| Formula | Space group | Theory | Directional harmonic mean hole mass ⟨1/mh*⟩⁻¹ [m_e] |
|---|---|---|---|
| CdZn3O4 | P-4m2 | r²SCAN | 0.377 |
| AgGa2BiTe2 | I-4m2 | rMGGAC | 0.163 |